Simulation summary

The etch step (*O)3Si(CH3) + HF(g) + H2O(g) → (*O)2SiF(CH3) + *OH + H2O(g) (HF breaking the Si-O back bond, with H2O as the proton's relay) on α-cristobalite SiO2(101) with a surface Si-CH3 density of 4.9 nm⁻² (1.63 nm² surface cell) was studied in r²SCAN+rVV10 (remark: not checked against measurements; a better way to the gas may need less), where its desorption energy E_des of the volatile product equals 0.20 eV. The etch step (*N)Si(OH)3 + H2O(g) → *NH + Si(OH)4(g) (H2O breaking the last Si-N back bond, with a neighbouring group of the surface as the proton's relay; once the site has reacted with 2 H2O) on OH/NH-terminated β-Si3N4(0001) (6.0 OH/nm², 6.0 NH/nm²) (1.50 nm² surface cell) was studied in rev-vdW-DF2//r²SCAN+rVV10 (remark: not checked against measurements; a better way to the gas may need less; the reference surface relaxed to a lower form; the surface is metastable, as it has a lower form), where its desorption energy E_des of the volatile product equals 0.98 eV. Within rev-vdW-DF2//r²SCAN+rVV10, the etch step *RuF3 + *F → RuF4(g) (the Ru is an adatom, and takes F from the terrace) on (110) surface of RuAl with 9.0 terrace F per nm² (1.00 nm² surface cell) (remark: not checked against measurements; its electronic state is in doubt; other bonds change too; r2SCAN+rVV10's magnetism here may be an artefact; the open-shell product is less sure) is found to have a product desorption energy from the most stable adsorption geometry found of 3.96 eV. The etch step *TaF3 + *F → TaF4(g) (the Ta is an adatom, and takes F from the terrace) on Ta(110) with a terrace F coverage of 3.3 nm⁻² (1.23 nm² surface cell) was studied in RPBE//r²SCAN+rVV10 (remark: not checked against measurements; the open-shell product is less sure), where its desorption energy of the volatile product equals 2.25 eV and its product desorption energy from the most stable adsorption geometry found equals 2.30 eV. The etch step *RhBr2 + *Br → RhBr3(g) (the Rh is an adatom, and takes Br from the terrace) on Rh(111) with a terrace Br coverage of 4.0 nm⁻² (0.99 nm² surface cell) was studied in r²SCAN+rVV10 (remark: not checked against measurements; r2SCAN+rVV10's magnetism here may be an artefact; the open-shell product is less sure), where its desorption energy of the volatile product equals 5.41 eV. Within rev-vdW-DF2//r²SCAN+rVV10, the etch step (*Si)SiCl3 + *Ge-Cl → *Si-*Ge + SiCl4(g), where the two that stay were already bonded before the step (SiCl4 leaving, with a neighbour's Cl; once the site has reacted with 2 Cl2) on Si0.5Ge0.5(100)-(2×1), with one Cl on each dimer atom (at the Si that starts bonded to Cl at 2.05, Cl at 2.05, Cl at 2.06 and Si at 2.46 Å, whose 2.46 Å bond breaks, 1.22 nm² cell) (remark: r2SCAN+rVV10 missed its lab check on desorption; includes a rearrangement after desorption; includes the strain of a crowded layer; may include the relief of strain in an etched pit; one random arrangement of the alloy) is found to have a desorption energy E_des of the volatile product of -0.31 eV. Within RPBE//r²SCAN+rVV10, the reaction F* + SiF3* → SiF4 (ligand's removal by a reducing agent's fragment; following SiF4 → SiF3* + F*; the grafted Si is bonded to one Co of the surface) on Co(0001) clean surface (0.84 nm² surface cell) (remark: not checked against measurements; includes a rearrangement after desorption) is found to have a desorption energy of the gas-phase product of -1.36 eV. Within r²SCAN+rVV10, the etch step *PH2 + *PH → *P + PH3(g) (PH3 forming from PH2 and a neighbouring PH; once the site has reacted with 3 HCl) on bare GaP(110) (1.25 nm² cell) (remark: not checked against measurements; a better way to the gas may need less; the product's form varies between like surfaces) is found to have a desorption energy E_des of the volatile product of 1.03 eV. Within HSE06-D3(BJ)//r²SCAN+rVV10, the etch step (*C)3Si• + HF(g) → (*C)3SiF + H(g) (the dangling bond taking F from HF) on H-terminated 4H-SiC(0001) (one H per surface Si atom) (0.98 nm² surface cell) (remark: not checked against measurements; includes a rearrangement after desorption; on the hexagonally stacked one of this polytype's two terraces) is found to have a desorption energy E_des of the volatile product of -0.19 eV. Within HSE06-D3(BJ)//r²SCAN+rVV10, the etch step *Al + *OH + HBr(g) → *Al-Br + H2O(g) (HBr turning OH into H2O) on α-Al2O3(0001) hydroxylated to 5.1 terminal OH and 5.1 bridging OH per nm² (1.37 nm² surface cell) (remark: not checked against measurements; a better way to the gas may need less; other bonds change too) is found to have a desorption energy E_des of the volatile product of 0.90 eV. Within rev-vdW-DF2//r²SCAN+rVV10, the etch step *WBr4 + *Br → WBr5(g) (the W is an adatom, and takes Br from the terrace) on W(110) with a terrace Br coverage of 0.9 nm⁻² (1.13 nm² surface cell) (remark: not checked against measurements; its electronic state is in doubt; the open-shell product is less sure) is found to have a product desorption energy from the most stable adsorption geometry found of 6.09 eV. The etch step (*Si)2SnF2 → the surface without it + SnF2(g) (SnF2 leaving; once the site has reacted with 1 F2; Sn in place of the reacting Si atom) on Si(100)-(2×1), with one F on each dimer atom (1.18 nm² cell) was studied in HSE06-D3(BJ)//r²SCAN+rVV10 with a ωB97M-V cluster correction (remark: r2SCAN+rVV10 missed its lab check on desorption; the product is barely a minimum), where its desorption energy E_des of the volatile product equals 0.86 eV.